| crystal | space group | system | functional | result |
|---|---|---|---|---|
| tetragonal Ag1 Ba1 Na1 S4 Sn1 | No. 82 | P = 3 GPa | DD-PBE0+SOC | computed direct band gap 3.063 eV |
| rock-salt GaP | Fm-3m | - | GGA-PBEsol | density of states within about 0.4 eV of the Fermi energy 0.466 states/eV per atom; highest Γ-point phonon frequency of the simulation cell 273.6 1/cm |